Relaxed structures from a DFT study of the ligand transfer F* + SiCl(CH3)3 → Cl* + SiF(CH3)3, which hands Cl to a top Al atom (originally bonded to 2 O and 2 F) on amorphous Al2O3 with 7.2 F per nm²

They can include metastable forms and reference structures, such as a clean host or a free molecule. Learned potentials proposed many of the starting structures, and made any amorphous part.

A slab (Al36C3ClF8H15O53Si), relaxed in r2SCAN+rVV10 with the first 52 atoms held:
117
Lattice="10.3634 0 0 -0.0736 10.699 0 0 0 27.5" pbc="T T F"
H 0.559 4.656 6
H 9.607 0.713 6.199
H 5.632 10.403 6.731
O 0.467 5.129 6.829
O 9.748 10.666 6.761
H 9.216 6.821 7.071
O 5.081 10.394 7.52
H 5.85 3.325 7.611
H 1.074 0.032 7.696
O 8.667 6.339 7.703
O 9.895 2.857 7.856
O 7.309 9.059 7.923
O 7.394 1.112 8.008
O 5.21 2.731 8.013
O 2.407 3.369 8.13
Al 9.449 4.684 8.081
Al 1.776 5.05 8.104
O 2.843 6.349 8.106
Al 8.641 10.293 8.097
O 1.708 0.529 8.281
Al 1.059 2.227 8.485
Al 5.694 1.061 8.626
O 7.882 4.029 8.639
O 9.609 8.793 8.656
Al 8.473 2.212 8.85
Al 5.698 9.097 8.78
Al 8.071 7.672 8.858
O 3.776 9.044 9.201
Al 3.864 3.176 9.336
O 0.419 4.942 9.326
O 9.387 0.712 9.424
Al 3.141 7.388 9.432
O 4.031 1.361 9.509
O 6.329 7.542 9.528
Al 2.936 10.63 9.5
O 5.972 10.427 9.972
Al 6.879 4.149 10.114
O 0.801 2.328 10.245
O 5.134 4.168 10.174
Al 10.305 8.272 10.16
O 1.593 7.613 10.329
O 9.011 7.104 10.36
O 7.605 2.534 10.503
O 2.728 4.054 10.619
Al 0.226 0.58 10.739
O 4.096 6.629 10.674
Al 0.954 4.024 10.781
O 1.936 10.629 10.955
O 7.274 5.504 11.122
Al 5.875 6.843 11.183
O 9.971 9.604 11.252
Al 4.009 4.947 11.604
Al 5.915 10.114 11.647
Al 8.882 5.894 11.7
O 10.037 4.496 11.909
Al 1.992 7.344 12.036
Al 8.094 1.855 12.079
O 9.8 1.281 12.244
O 6.332 8.448 12.199
O 2.376 5.75 12.424
O 6.963 0.573 12.543
O 5.287 5.87 12.573
O 4.441 10.573 12.57
O 0.327 7.512 12.711
Al 2.599 10.448 12.687
Al 10.046 9.192 12.938
O 2.824 8.552 13.042
O 2.344 1.529 13.23
O 8.037 3.172 13.235
O 3.719 3.944 13.169
O 8.713 5.896 13.527
Al 0.6 1.27 13.637
O 0.935 10.236 13.568
Al 9.611 4.158 13.762
Al 5.533 0.523 13.927
Al 7.027 8.541 13.898
O 8.752 8.655 13.915
Al 2.451 4.948 14.03
O 5.485 2.269 14.075
Al 3.651 2.441 14.08
Al 5.23 5.912 14.283
Al 10.176 6.784 14.3
O 0.701 5.214 14.388
O -0.002 2.622 14.543
Al 6.92 3.137 14.627
Al 2.894 7.916 14.713
O 3.538 6.26 14.793
O 6.507 7.112 14.765
O 6.515 10.055 14.785
F 3.988 0.744 14.943
O 6.232 4.697 15.052
F 1.19 7.717 15.164
F 9.482 0.26 15.284
F 2.737 3.46 15.258
Al 7.714 5.79 15.282
O 8.668 4.246 15.449
O 7.646 1.89 15.747
F 3.699 8.915 15.734
Al 7.842 0.119 15.822
F 9.148 6.822 15.767
Al 9.28 2.665 15.967
F 7.772 10.088 17.3
F 9.92 2.476 17.473
H 0.089 5.147 17.565
Cl 7.129 5.924 17.689
H 0.283 6.904 17.75
C 0.03 5.98 18.267
H 0.78 5.804 19.045
Si 8.753 6.082 19.116
H 8.452 8.521 19.163
H 8.63 3.69 19.658
C 8.45 7.724 19.91
C 8.461 4.617 20.21
H 7.49 7.747 20.427
H 7.448 4.605 20.615
H 9.235 7.936 20.64
H 9.162 4.639 21.049

A slab (Al36C3ClF8H15O53Si), relaxed in r2SCAN+rVV10 with the first 52 atoms held:
117
Lattice="10.3634 0 0 -0.0736 10.699 0 0 0 27.5" pbc="T T F"
H 0.559 4.656 6
H 9.607 0.713 6.199
H 5.632 10.403 6.731
O 0.467 5.129 6.829
O 9.748 10.666 6.761
H 9.216 6.821 7.071
O 5.081 10.394 7.52
H 5.85 3.325 7.611
H 1.074 0.032 7.696
O 8.667 6.339 7.703
O 9.895 2.857 7.856
O 7.309 9.059 7.923
O 7.394 1.112 8.008
O 5.21 2.731 8.013
O 2.407 3.369 8.13
Al 9.449 4.684 8.081
Al 1.776 5.05 8.104
O 2.843 6.349 8.106
Al 8.641 10.293 8.097
O 1.708 0.529 8.281
Al 1.059 2.227 8.485
Al 5.694 1.061 8.626
O 7.882 4.029 8.639
O 9.609 8.793 8.656
Al 8.473 2.212 8.85
Al 5.698 9.097 8.78
Al 8.071 7.672 8.858
O 3.776 9.044 9.201
Al 3.864 3.176 9.336
O 0.419 4.942 9.326
O 9.387 0.712 9.424
Al 3.141 7.388 9.432
O 4.031 1.361 9.509
O 6.329 7.542 9.528
Al 2.936 10.63 9.5
O 5.972 10.427 9.972
Al 6.879 4.149 10.114
O 0.801 2.328 10.245
O 5.134 4.168 10.174
Al 10.305 8.272 10.16
O 1.593 7.613 10.329
O 9.011 7.104 10.36
O 7.605 2.534 10.503
O 2.728 4.054 10.619
Al 0.226 0.58 10.739
O 4.096 6.629 10.674
Al 0.954 4.024 10.781
O 1.936 10.629 10.955
O 7.274 5.504 11.122
Al 5.875 6.843 11.183
O 9.971 9.604 11.252
Al 4.009 4.947 11.604
Al 5.913 10.117 11.646
Al 8.882 5.893 11.7
O 10.037 4.495 11.908
Al 1.994 7.343 12.036
Al 8.094 1.858 12.08
O 9.8 1.281 12.245
O 6.333 8.451 12.196
O 2.377 5.749 12.424
O 6.962 0.577 12.542
O 5.287 5.869 12.572
O 4.441 10.576 12.57
O 0.329 7.509 12.708
Al 2.598 10.449 12.688
Al 10.048 9.189 12.937
O 2.826 8.551 13.041
O 2.34 1.528 13.238
O 8.036 3.174 13.238
O 3.72 3.941 13.17
O 8.712 5.893 13.528
Al 0.593 1.265 13.646
O 0.937 10.231 13.566
Al 9.611 4.158 13.762
Al 5.534 0.524 13.928
Al 7.029 8.542 13.892
O 8.757 8.642 13.917
Al 2.451 4.946 14.03
O 5.487 2.27 14.087
Al 3.651 2.44 14.085
Al 5.229 5.911 14.282
Al 10.175 6.785 14.3
O 0.701 5.214 14.385
O -0.004 2.626 14.546
Al 6.924 3.139 14.635
Al 2.894 7.915 14.713
O 3.537 6.259 14.793
O 6.507 7.114 14.753
O 6.52 10.056 14.781
F 3.989 0.74 14.944
O 6.232 4.699 15.057
F 9.485 0.249 15.246
F 1.19 7.717 15.163
F 2.738 3.462 15.26
Al 7.712 5.795 15.277
O 8.66 4.249 15.458
F 3.7 8.913 15.734
Al 7.853 0.12 15.808
O 7.659 1.89 15.752
F 9.156 6.803 15.773
Al 9.288 2.679 15.977
F 7.795 10.073 17.281
F 9.947 2.441 17.466
Cl 7.033 6.042 17.669
H 0.137 7.005 17.875
H 9.445 8.434 17.957
C 9.831 7.579 18.513
H 9.523 4.32 19.088
Si 8.463 6.553 19.209
H 0.049 7.963 19.358
C 9.025 4.913 19.858
H 7.053 8.431 19.917
H 8.189 4.328 20.245
C 7.407 7.514 20.39
H 9.736 5.066 20.675
H 6.544 6.938 20.725
H 7.993 7.791 21.27

A slab (Al36C3ClF8H15O53Si), relaxed in r2SCAN+rVV10 with the first 52 atoms held:
117
Lattice="10.3634 0 0 -0.0736 10.699 0 0 0 27.5" pbc="T T F"
H 0.559 4.656 6
H 9.607 0.713 6.199
H 5.632 10.403 6.731
O 0.467 5.129 6.829
O 9.748 10.666 6.761
H 9.216 6.821 7.071
O 5.081 10.394 7.52
H 5.85 3.325 7.611
H 1.074 0.032 7.696
O 8.667 6.339 7.703
O 9.895 2.857 7.856
O 7.309 9.059 7.923
O 7.394 1.112 8.008
O 5.21 2.731 8.013
O 2.407 3.369 8.13
Al 9.449 4.684 8.081
Al 1.776 5.05 8.104
O 2.843 6.349 8.106
Al 8.641 10.293 8.097
O 1.708 0.529 8.281
Al 1.059 2.227 8.485
Al 5.694 1.061 8.626
O 7.882 4.029 8.639
O 9.609 8.793 8.656
Al 8.473 2.212 8.85
Al 5.698 9.097 8.78
Al 8.071 7.672 8.858
O 3.776 9.044 9.201
Al 3.864 3.176 9.336
O 0.419 4.942 9.326
O 9.387 0.712 9.424
Al 3.141 7.388 9.432
O 4.031 1.361 9.509
O 6.329 7.542 9.528
Al 2.936 10.63 9.5
O 5.972 10.427 9.972
Al 6.879 4.149 10.114
O 0.801 2.328 10.245
O 5.134 4.168 10.174
Al 10.305 8.272 10.16
O 1.593 7.613 10.329
O 9.011 7.104 10.36
O 7.605 2.534 10.503
O 2.728 4.054 10.619
Al 0.226 0.58 10.739
O 4.096 6.629 10.674
Al 0.954 4.024 10.781
O 1.936 10.629 10.955
O 7.274 5.504 11.122
Al 5.875 6.843 11.183
O 9.971 9.604 11.252
Al 4.009 4.947 11.604
Al 5.918 10.11 11.646
Al 8.882 5.895 11.704
O 10.039 4.497 11.91
Al 1.985 7.344 12.038
Al 8.095 1.853 12.075
O 9.803 1.284 12.239
O 6.34 8.447 12.2
O 2.376 5.753 12.423
O 6.969 0.568 12.541
O 5.285 5.872 12.572
O 4.444 10.567 12.572
O 0.323 7.508 12.711
Al 2.601 10.444 12.687
Al 10.047 9.19 12.941
O 2.815 8.555 13.044
O 2.355 1.529 13.224
O 8.04 3.173 13.226
O 3.714 3.948 13.17
O 8.708 5.89 13.532
Al 0.613 1.282 13.619
O 0.927 10.245 13.574
Al 9.609 4.159 13.766
Al 5.539 0.523 13.924
Al 7.036 8.543 13.901
O 8.765 8.632 13.925
Al 2.446 4.952 14.028
O 5.487 2.272 14.053
Al 3.657 2.444 14.077
Al 5.229 5.922 14.282
Al 10.161 6.79 14.312
O 0.696 5.214 14.387
O -0.011 2.61 14.541
Al 6.919 3.143 14.61
Al 2.885 7.918 14.717
O 3.535 6.262 14.798
O 6.51 7.113 14.762
O 6.514 10.053 14.786
F 3.999 0.756 14.949
O 6.225 4.697 15.042
F 1.183 7.718 15.163
F 2.736 3.458 15.257
Al 7.705 5.78 15.286
F 9.439 0.234 15.372
O 8.65 4.23 15.453
O 7.617 1.899 15.744
F 3.697 8.92 15.729
F 9.146 6.789 15.793
Al 7.793 0.128 15.873
Al 9.269 2.643 15.963
H 5.669 2.86 17.208
H 4.424 4.128 17.198
F 7.603 10.177 17.379
F 9.902 2.409 17.464
Cl 7.1 6.128 17.706
C 5.088 3.54 17.831
H 4.463 2.925 18.486
H 8.209 3.179 18.945
Si 6.171 4.595 18.9
H 4.416 6.181 19.599
C 7.561 3.66 19.68
C 5.189 5.602 20.106
H 7.151 2.876 20.323
H 8.178 4.316 20.297
H 5.827 6.295 20.656
H 4.7 4.943 20.829

A slab (Al36C3ClF8H15O53Si), relaxed in r2SCAN+rVV10 with the first 52 atoms held:
117
Lattice="10.3634 0 0 -0.0736 10.699 0 0 0 27.5" pbc="T T F"
H 0.559 4.656 6
H 9.607 0.713 6.199
H 5.632 10.403 6.731
O 0.467 5.129 6.829
O 9.748 10.666 6.761
H 9.216 6.821 7.071
O 5.081 10.394 7.52
H 5.85 3.325 7.611
H 1.074 0.032 7.696
O 8.667 6.339 7.703
O 9.895 2.857 7.856
O 7.309 9.059 7.923
O 7.394 1.112 8.008
O 5.21 2.731 8.013
O 2.407 3.369 8.13
Al 9.449 4.684 8.081
Al 1.776 5.05 8.104
O 2.843 6.349 8.106
Al 8.641 10.293 8.097
O 1.708 0.529 8.281
Al 1.059 2.227 8.485
Al 5.694 1.061 8.626
O 7.882 4.029 8.639
O 9.609 8.793 8.656
Al 8.473 2.212 8.85
Al 5.698 9.097 8.78
Al 8.071 7.672 8.858
O 3.776 9.044 9.201
Al 3.864 3.176 9.336
O 0.419 4.942 9.326
O 9.387 0.712 9.424
Al 3.141 7.388 9.432
O 4.031 1.361 9.509
O 6.329 7.542 9.528
Al 2.936 10.63 9.5
O 5.972 10.427 9.972
Al 6.879 4.149 10.114
O 0.801 2.328 10.245
O 5.134 4.168 10.174
Al 10.305 8.272 10.16
O 1.593 7.613 10.329
O 9.011 7.104 10.36
O 7.605 2.534 10.503
O 2.728 4.054 10.619
Al 0.226 0.58 10.739
O 4.096 6.629 10.674
Al 0.954 4.024 10.781
O 1.936 10.629 10.955
O 7.274 5.504 11.122
Al 5.875 6.843 11.183
O 9.971 9.604 11.252
Al 4.009 4.947 11.604
Al 5.914 10.109 11.645
Al 8.882 5.891 11.706
O 10.038 4.491 11.911
Al 1.988 7.35 12.038
Al 8.091 1.855 12.077
O 9.801 1.289 12.236
O 6.328 8.446 12.201
O 2.377 5.758 12.424
O 6.965 0.57 12.54
O 5.29 5.867 12.573
O 4.442 10.574 12.566
O 0.328 7.514 12.719
Al 2.601 10.448 12.686
Al 10.043 9.194 12.943
O 2.816 8.563 13.045
O 2.355 1.537 13.213
O 8.031 3.174 13.229
O 3.712 3.945 13.162
O 8.716 5.889 13.535
Al 0.62 1.293 13.606
O 0.92 10.254 13.581
Al 9.599 4.148 13.773
Al 5.542 0.533 13.915
Al 7.028 8.547 13.902
O 8.749 8.66 13.914
Al 2.453 4.948 14.025
O 5.485 2.28 14.056
Al 3.659 2.446 14.073
Al 5.239 5.92 14.282
Al 10.183 6.769 14.307
O 0.702 5.19 14.384
O 10.335 2.585 14.556
Al 6.916 3.151 14.623
Al 2.897 7.917 14.714
O 3.542 6.261 14.789
O 6.511 7.116 14.77
O 6.499 10.056 14.787
F 3.992 0.754 14.937
O 6.214 4.7 15.075
F 1.202 7.703 15.162
F 2.749 3.458 15.258
Al 7.714 5.792 15.32
F 9.411 0.204 15.504
O 8.643 4.22 15.451
O 7.598 1.891 15.747
F 3.714 8.905 15.738
F 9.183 6.797 15.779
Al 7.746 0.122 15.916
Al 9.252 2.626 15.979
F 7.333 5.986 17.161
H 4.178 5.814 17.356
F 9.855 2.45 17.499
H 5.869 3.349 17.732
H 4.853 7.415 17.71
Cl 7.407 9.963 17.818
C 4.729 6.399 18.095
Si 6.36 5.64 18.5
C 6.367 3.797 18.594
H 7.384 3.401 18.65
H 4.112 6.461 18.995
H 5.834 3.461 19.488
H 7.326 7.547 19.705
C 7.262 6.471 19.876
H 8.276 6.078 19.973
H 6.748 6.309 20.825

A slab (Al36C3ClF8H15O53Si), relaxed in r2SCAN+rVV10 with the first 52 atoms held:
117
Lattice="10.3634 0 0 -0.0736 10.699 0 0 0 27.5" pbc="T T F"
H 0.559 4.656 6
H 9.607 0.713 6.199
H 5.632 10.403 6.731
O 0.467 5.129 6.829
O 9.748 10.666 6.761
H 9.216 6.821 7.071
O 5.081 10.394 7.52
H 5.85 3.325 7.611
H 1.074 0.032 7.696
O 8.667 6.339 7.703
O 9.895 2.857 7.856
O 7.309 9.059 7.923
O 7.394 1.112 8.008
O 5.21 2.731 8.013
O 2.407 3.369 8.13
Al 9.449 4.684 8.081
Al 1.776 5.05 8.104
O 2.843 6.349 8.106
Al 8.641 10.293 8.097
O 1.708 0.529 8.281
Al 1.059 2.227 8.485
Al 5.694 1.061 8.626
O 7.882 4.029 8.639
O 9.609 8.793 8.656
Al 8.473 2.212 8.85
Al 5.698 9.097 8.78
Al 8.071 7.672 8.858
O 3.776 9.044 9.201
Al 3.864 3.176 9.336
O 0.419 4.942 9.326
O 9.387 0.712 9.424
Al 3.141 7.388 9.432
O 4.031 1.361 9.509
O 6.329 7.542 9.528
Al 2.936 10.63 9.5
O 5.972 10.427 9.972
Al 6.879 4.149 10.114
O 0.801 2.328 10.245
O 5.134 4.168 10.174
Al 10.305 8.272 10.16
O 1.593 7.613 10.329
O 9.011 7.104 10.36
O 7.605 2.534 10.503
O 2.728 4.054 10.619
Al 0.226 0.58 10.739
O 4.096 6.629 10.674
Al 0.954 4.024 10.781
O 1.936 10.629 10.955
O 7.274 5.504 11.122
Al 5.875 6.843 11.183
O 9.971 9.604 11.252
Al 4.009 4.947 11.604
Al 5.915 10.116 11.646
Al 8.881 5.897 11.705
O 10.038 4.499 11.909
Al 1.99 7.343 12.037
Al 8.096 1.857 12.079
O 9.8 1.28 12.244
O 6.332 8.449 12.197
O 2.378 5.751 12.425
O 6.964 0.577 12.542
O 5.287 5.868 12.572
O 4.442 10.573 12.57
O 0.326 7.508 12.714
Al 2.598 10.446 12.686
Al 10.046 9.188 12.938
O 2.828 8.55 13.038
O 2.341 1.525 13.237
O 8.041 3.175 13.237
O 3.717 3.94 13.167
O 8.715 5.896 13.535
Al 0.594 1.264 13.641
O 0.938 10.23 13.563
Al 9.612 4.166 13.762
Al 5.531 0.523 13.926
Al 7.028 8.537 13.894
O 8.753 8.655 13.92
Al 2.454 4.947 14.03
O 5.486 2.269 14.079
Al 3.65 2.44 14.082
Al 5.234 5.91 14.282
Al 10.18 6.783 14.311
O 0.706 5.213 14.39
O 0.004 2.633 14.536
Al 6.921 3.139 14.624
Al 2.901 7.914 14.709
O 3.542 6.257 14.794
O 6.506 7.113 14.761
O 6.519 10.056 14.779
F 3.991 0.742 14.947
O 6.229 4.692 15.054
F 9.489 0.272 15.22
F 1.201 7.719 15.162
F 2.748 3.46 15.265
Al 7.707 5.798 15.308
O 8.662 4.248 15.468
O 7.658 1.886 15.739
F 3.718 8.911 15.723
Al 7.861 0.116 15.794
F 9.174 6.808 15.785
Al 9.292 2.67 15.957
F 7.245 5.989 17.142
F 9.935 2.442 17.456
Cl 7.835 9.887 17.68
H 9.99 5.104 18.156
H 7.719 3.11 18.421
H 6.05 3.711 18.499
H 9.758 6.812 18.583
Si 7.645 5.57 18.732
C 9.472 5.788 18.831
C 7.057 3.828 18.907
H 6.937 7.803 19.474
H 5.598 6.652 19.557
C 6.669 6.777 19.728
H 9.818 5.573 19.845
H 7.015 3.557 19.965
H 6.856 6.63 20.795
